Pt2AuZn (P4/mmm)
functional: DFT-PBEsol
V/N: 15.0 Å^3/atom

MgCd₇Te₈ (Cm, #8), chlorine-for-tellurium substitution (site 3 of 8), 1-in-24 replacement
functional: DFT (r2SCAN)
a-axis lattice constant: 8.028 Å
length of lattice vector b: 4.634 Å
c lattice constant: 30.30 Å
average distance from the impurity site to the 4 nearest atoms: 2.837 Å
change in cell volume per atom: 0.066 %

LaAt₃, iodine-for-astatine substitution (2-fold site) in a sheet, 1-in-24 replacement
functional: HISS
E_vac − E_CBM: 3.44 eV

Y2FePt3Ge4 (P-4m2), Ir substituting for Pt (4-fold site), 1 in 12
functional: MACE-MPA-0 (machine-learned potential)
substitution energy: 0.28 eV